Simulation summary

According to DFT (r2SCAN), Sr2BN2I (space group #11) (at 300 kelvin) has a third- to second-order force ratio F_3/F_2 in percent at classical thermal displacements of 17, a percentage contribution of four-phonon processes to the scattering of heat-carrying phonons of 16 and a tunnelling contribution as a percentage of thermal conductivity of 9.

According to DFT (r2SCAN), Ba3InCl3F6 (space group #176) (at 300 kelvin) has a third- to second-order force ratio F_3/F_2 in percent at classical thermal displacements of 22, a percentage contribution of four-phonon processes to the scattering of heat-carrying phonons of 9 and a tunnelling contribution as a percentage of thermal conductivity of 19.

At the DFT (r2SCAN) level, BaLaSi4N7 (space group P63mc) (at 600 K) shows a third- to second-order force ratio F_3/F_2 in percent at classical thermal displacements of 18, a percentage contribution of four-phonon processes to the scattering of heat-carrying phonons of 14 and a tunnelling contribution as a percentage of thermal conductivity of 29.

According to DFT (r2SCAN), strontium manganese sulfide (Sr2MnS3) (space group #62) (at 600 kelvin) has a third- to second-order force ratio F_3/F_2 in percent at classical thermal displacements of 28, a percentage contribution of four-phonon processes to the scattering of heat-carrying phonons of 13 and a tunnelling contribution as a percentage of thermal conductivity of 21.

According to DFT (r2SCAN), AgRuTeO6 (space group P-31c) (at 300 K) has a third- to second-order force ratio F_3/F_2 in percent at classical thermal displacements of 15, a percentage contribution of four-phonon processes to the scattering of heat-carrying phonons of 16 and a tunnelling contribution as a percentage of thermal conductivity of 4.

At the DFT (r2SCAN) level, ZnAlPS (space group #160) (at 600 kelvin) shows a third- to second-order force ratio F_3/F_2 in percent at classical thermal displacements of 25, a percentage contribution of four-phonon processes to the scattering of heat-carrying phonons of 16 and a tunnelling contribution as a percentage of thermal conductivity of 1.

According to DFT (r2SCAN), samarium gallium oxide (Sm3GaO6) (space group #36) (at 600 kelvin) has a third- to second-order force ratio F_3/F_2 in percent at classical thermal displacements of 23, a percentage contribution of four-phonon processes to the scattering of heat-carrying phonons of 10 and a tunnelling contribution as a percentage of thermal conductivity of 19.

According to r2SCAN+rVV10, Rb2ZnGeSe4 (space group #121) (at 600 kelvin) has a third- to second-order force ratio F_3/F_2 in percent at classical thermal displacements of 29, a percentage contribution of four-phonon processes to the scattering of heat-carrying phonons of 18 and a tunnelling contribution as a percentage of thermal conductivity of 15.

At the DFT (r2SCAN) level, strontium lanthanum aluminum oxide (SrLaAl3O7) (space group #35) (at 300 kelvin) shows a third- to second-order force ratio F_3/F_2 in percent at classical thermal displacements of 15, a percentage contribution of four-phonon processes to the scattering of heat-carrying phonons of 11 and a tunnelling contribution as a percentage of thermal conductivity of 18.

According to DFT (r2SCAN), rhodium niobium oxide (RhNbO4) (space group #109) (at 600 kelvin) has a third- to second-order force ratio F_3/F_2 in percent at classical thermal displacements of 20, a percentage contribution of four-phonon processes to the scattering of heat-carrying phonons of 12 and a tunnelling contribution as a percentage of thermal conductivity of 15.

According to r2SCAN+U, indium aluminum chromium fluoride (InAlCrF6) (space group #5) (at 300 kelvin) has a third- to second-order force ratio F_3/F_2 in percent at classical thermal displacements of 18, a percentage contribution of four-phonon processes to the scattering of heat-carrying phonons of 24 and a tunnelling contribution as a percentage of thermal conductivity of 36.

At the DFT (r2SCAN) level, lithium rhenium oxide (Li5ReO6) (space group #12) (at 300 kelvin) shows a third- to second-order force ratio F_3/F_2 in percent at classical thermal displacements of 20, a percentage contribution of four-phonon processes to the scattering of heat-carrying phonons of 12 and a tunnelling contribution as a percentage of thermal conductivity of 16.